Simulation summary

When CaZnAl₆ (P4/mmm) is calculated with r2SCAN meta-GGA, the theoretical density is 2.816 g/cm3, the mean nearest-neighbour distance is 2.673 Å, the lattice constant a is 4.348 Å, the lattice constant c is 8.342 Å and the average Zn-site bond length (8 nearest neighbors) is 2.592 Å.
When ZrPdGeSi (Pmn2₁) is calculated with r2SCAN meta-GGA, the theoretical density is 7.466 g/cm3, the mean nearest-neighbour distance is 2.567 Å, the lattice constant a is 3.987 Å, the cell parameter along the b axis is 6.144 Å, the lattice constant c is 5.418 Å and the average Pd-site bond length (7 nearest neighbors) is 2.652 Å.
We ran r2SCAN meta-GGA on NaInS (Cmcm) and found that its theoretical density is 3.751 g/cm3, its mean nearest-neighbour distance is 2.654 Å, its lattice constant a is 3.909 Å, its cell parameter along the b axis is 14.16 Å, its lattice constant c is 5.435 Å and its average Na-site bond length (4 nearest neighbors) is 2.802 Å.
We ran DFT (PBEsol) on Y₄Te₃ (R3̄m) and found that its theoretical density is 5.971 g/cm3, its mean nearest-neighbour distance is 3.020 Å, its lattice constant a is 4.123 Å, its lattice constant c is 41.85 Å and its mean distance between the Y site and its first-shell neighbors is 3.030 Å.
When NaMgP (P4/nmm) is calculated with r2SCAN meta-GGA, the theoretical density is 2.049 g/cm3, the mean nearest-neighbour distance is 2.690 Å, the lattice constant a is 4.293 Å, the lattice constant c is 6.883 Å and the average Na-site bond length (13 nearest neighbors) is 3.325 Å.
We ran r2SCAN meta-GGA on Mg2CdSe3 (Cmc21) and found that its theoretical density is 4.062 g/cm3, its mean nearest-neighbour distance is 2.586 Å, its lattice constant a is 12.77 Å, its cell parameter along the b axis is 7.372 Å, its lattice constant c is 6.913 Å and its Cd–neighbour distance averaged over the 4 closest atoms is 2.660 Å.
We ran r2SCAN meta-GGA on La₃CdAl₃Ge₂ (P6̄2m) and found that its theoretical density is 5.840 g/cm3, its mean nearest-neighbour distance is 2.939 Å, its lattice constant a is 7.441 Å, its lattice constant c is 4.480 Å and its average Cd-site bond length (9 nearest neighbors) is 2.929 Å.
We ran HSE06 hybrid DFT on Ba₂TiZrO₆ (Amm2) and found that its theoretical density is 6.058 g/cm3, its mean nearest-neighbour distance is 2.121 Å, its lattice constant a is 8.084 Å, its cell parameter along the b axis is 5.859 Å, its lattice constant c is 5.900 Å and its average Zr-site bond length (6 nearest neighbors) is 2.091 Å.